{"formula": "Li6AcSb3", "sg": "Immm", "xc": "r2SCAN+rVV10", "density [g/cm³]": 4.27, "energy above competing phases [meV/atom]": 142, "cohesive energy [eV/atom]": 2.95}
{"formula": "Zr3MoN6 (3 3 2) surface", "sg": "Ia-3", "xc": "DFT-r2SCAN", "surface energy [J/m2]": 1.1}
{"formula": "AcO (0001) surface", "sg": "P-3m1", "xc": "r2SCAN+rVV10", "work function [eV]": 3.3}
{"formula": "GdCuAuGe24Si32P5", "sg": "P1", "xc": "DFT-HSE06", "calculated band gap [eV]": 0.5}
{"formula": "CaCd2ZnTe4", "sg": "I-4", "xc": "HSE06+D3", "calculated least direct gap [eV]": 2.24, "calculated band gap with spin-orbit coupling [eV]": 1.96, "density [g/cm³]": 5.13, "energy above competing phases [meV/atom]": 139}
{"formula": "LaCrB4", "sg": "Pbam", "case": "(010) surface", "xc": "DFT-r2SCAN", "work function [eV]": 3.3}
{"formula": "Rb4Ta5W10N20 (0 1 0) surface", "sg": "Pmm2", "xc": "r2SCAN+rVV10", "surface energy [J/m2]": 2.5}
{"formula": "MgZnAs2", "sg": "P212121", "xc": "DFT-r2SCAN", "density [g/cm³]": 4.78, "cohesive energy [eV/atom]": 2.61}
{"formula": "Ca2DyTaO6 (0 1 0) surface", "sg": "Pc", "case": "against: GaAs", "xc": "band alignment (HSE06, as a correction to r2SCAN)", "remark": "4f levels left out", "barrier for electrons from GaAs by HSE06 [eV]": 2.87, "barrier for holes from GaAs by HSE06 [eV]": 1.89, "limiting barrier from GaAs by HSE06 at the most stable face [eV]": 1.89}
{"formula": "Tm6Ta5C11", "sg": "R-3m", "case": "dilute limit of O doping", "xc": "DFT-r2SCAN", "heat of solution of O on C's site [eV]": -8.27, "heat of solution of O on C's site at saturation [eV]": -1.44, "change of volume by one atom of O on C's site [Å³]": -3.8}
{"formula": "SrPdO3", "sg": "Pnma", "xc": "r2SCAN+rVV10", "net moment [μB/atom]": 0.0}
{"formula": "Ca2In2As2Te", "sg": "P6_3/mmc", "xc": "r2SCAN+rVV10", "net moment [μB/atom]": 0.0}